DFT-PBEsol gives RuNiIr (space group I4mm) a near-Fermi-level density of states (DOS, window half-width ≈ 0.2 eV) of 1.329 states/eV per atom, a mean Fermi velocity ⟨vF⟩ of 3.576 10⁵ m/s, a polycrystalline shear modulus in the Voigt-Reuss-Hill approximation of 166.4 GPa, a polycrystalline Young's modulus (Hill) of 422.5 GPa, an elastic stiffness constant C11 of 569.8 GPa and an elastic stiffness constant C12 of 157.6 GPa.

AM05 gives Au₂ScBO₄ (space group I4̄) (with the lattice vectors of Ag₂ScBO₄) a near-Fermi-level density of states (DOS, window half-width ≈ 0.2 eV) of 0.266 states/eV per atom.

r²SCAN+SOC gives TiTaAl₂ (space group P2/m) a near-Fermi-level density of states (DOS, window half-width ≈ 0.2 eV) of 0.810 states/eV per atom and a mean Fermi velocity ⟨vF⟩ of 2.790 10⁵ m/s.

mBEEF predicts that Ag₂NiAl₃ (space group P4/mmm) (with the lattice vectors of Rh₂NiAl₃) has a near-Fermi-level density of states (DOS, window half-width ≈ 0.2 eV) of 0.168 states/eV per atom.

DFT-r2SCAN predicts that Te (space group Pm-3m) (at 1.5 GPa) has a near-Fermi-level density of states (DOS, window half-width ≈ 0.2 eV) of 0.531 states/eV per atom, a mean Fermi velocity ⟨vF⟩ of 16.34 10⁵ m/s, an orientationally averaged unscreened plasma frequency of 10.95 eV and a bulk resistivity × MFP, directional mean of 6.734 10⁻¹⁶ Ω m².

DFT (LDA) gives Mg3Pt2PdGa3 (space group P-62m) (remark: doubtful) a near-Fermi-level density of states (DOS, window half-width ≈ 0.2 eV) of 0.300 states/eV per atom.

rVV10 gives TiPt₂Se₆ (space group P3̄m1) a near-Fermi-level density of states (DOS, window half-width ≈ 0.2 eV) of 0.286 states/eV per atom.

DFT-PBEsol gives ZrCu2Zn (space group Fm-3m) a near-Fermi-level density of states (DOS, window half-width ≈ 0.2 eV) of 0.337 states/eV per atom and a mean Fermi velocity ⟨vF⟩ of 5.554 10⁵ m/s.

r²SCAN+SOC gives Na₂TiCrS₄ (space group P2/m) a near-Fermi-level density of states (DOS, window half-width ≈ 0.2 eV) of 0.358 states/eV per atom, a largest single-site spin moment (m_max) of 3.194 μ_B and a largest magnitude of the atomic orbital moment μL of 0.019 μ_B.

r²SCAN+SOC predicts that Ti₂Ru₃Al (space group Cmmm) has a near-Fermi-level density of states (DOS, window half-width ≈ 0.2 eV) of 0.461 states/eV per atom.

r²SCAN+SOC gives Nb₆PtSn (space group Pm3̄) a near-Fermi-level density of states (DOS, window half-width ≈ 0.2 eV) of 1.350 states/eV per atom.

DFT-PBEsol predicts that MgSrF₂ (space group R3̄m) has a near-Fermi-level density of states (DOS, window half-width ≈ 0.2 eV) of 0.280 states/eV per atom, a mean Fermi velocity ⟨vF⟩ of 5.733 10⁵ m/s, a polycrystalline shear modulus in the Voigt-Reuss-Hill approximation of 8.89 GPa, a polycrystalline Young's modulus (Hill) of 25.03 GPa, an elastic stiffness constant C11 of 49.59 GPa and an elastic stiffness constant C12 of 46.18 GPa.

PBEsol+SOC predicts that Hf2MoSb (space group P4/mmm) has a near-Fermi-level density of states (DOS, window half-width ≈ 0.2 eV) of 0.720 states/eV per atom.

AM05 gives In3GaPSb3 (space group R3m) (at 2 GPa) a near-Fermi-level density of states (DOS, window half-width ≈ 0.2 eV) of 0.041 states/eV per atom.

DFT-PBEsol gives ordered Ge₀.₅Si₂.₅C (space group Pmm2) (+3.6% uniaxial strain parallel to [100]) (remark: doubtful: it relaxed to a cell whose proportions differ from the given one's by over 8%) a near-Fermi-level density of states (DOS, window half-width ≈ 0.2 eV) of 0.136 states/eV per atom, a total energy per atom referenced to zero strain of 6.199 meV per atom and a stress along the uniaxial loading direction (positive for tension) of 4.656 GPa.

DFT-r2SCAN gives MgMoIr₂ (space group P4/mmm) a near-Fermi-level density of states (DOS, window half-width ≈ 0.2 eV) of 0.538 states/eV per atom, a mean Fermi velocity ⟨vF⟩ of 6.213 10⁵ m/s, a polycrystalline shear modulus in the Voigt-Reuss-Hill approximation of 123.5 GPa, a polycrystalline Young's modulus (Hill) of 309.9 GPa, an elastic stiffness constant C11 of 430.0 GPa and an elastic stiffness constant C12 of 93.17 GPa.

SG4 predicts that cobalt distannide (CoSn₂) (space group I4/mcm) (under uniaxial strain of +3% in the [110] direction, other dimensions fixed) has a near-Fermi-level density of states (DOS, window half-width ≈ 0.2 eV) of 0.500 states/eV per atom, a total energy per atom referenced to zero strain of 10.41 meV per atom and a stress along the uniaxial loading direction (positive for tension) of 6.130 GPa.

DFT-r2SCAN gives Sc₃RhAl₃Si₂ (space group P6̄2m) a near-Fermi-level density of states (DOS, window half-width ≈ 0.2 eV) of 0.323 states/eV per atom.

r²SCAN+SOC predicts that CsCl-type TiCo has a near-Fermi-level density of states (DOS, window half-width ≈ 0.2 eV) of 0.605 states/eV per atom, a largest single-site spin moment (m_max) of 1.363 μ_B and a largest magnitude of the atomic orbital moment μL of 0.039 μ_B.

DFT-r2SCAN gives Si₂CGe (space group Pmn2₁) (under uniaxial strain of +2.4% in the [010] direction, other dimensions fixed) a near-Fermi-level density of states (DOS, window half-width ≈ 0.2 eV) of 0.163 states/eV per atom, a total energy per atom referenced to zero strain of 7.182 meV per atom and a stress along the uniaxial loading direction (positive for tension) of 6.212 GPa.

DFT-PBEsol gives SrZnSi (space group P63/mmc) a near-Fermi-level density of states (DOS, window half-width ≈ 0.2 eV) of 0.246 states/eV per atom.

MS2 predicts that HfTaInAl (space group P4mm) has a near-Fermi-level density of states (DOS, window half-width ≈ 0.2 eV) of 0.489 states/eV per atom.

r²SCAN+D4 gives Ca2ZnCd3Ga2Al2 (space group C2) a near-Fermi-level density of states (DOS, window half-width ≈ 0.2 eV) of 0.315 states/eV per atom.

DFT-PBEsol gives MnOsSi₄ (space group P4/mmm) a near-Fermi-level density of states (DOS, window half-width ≈ 0.2 eV) of 0.407 states/eV per atom, a polycrystalline shear modulus in the Voigt-Reuss-Hill approximation of 123.4 GPa, a polycrystalline Young's modulus (Hill) of 305.5 GPa, an elastic stiffness constant C11 of 360.8 GPa, an elastic stiffness constant C12 of 84.58 GPa and an elastic stiffness constant C13 of 106.1 GPa.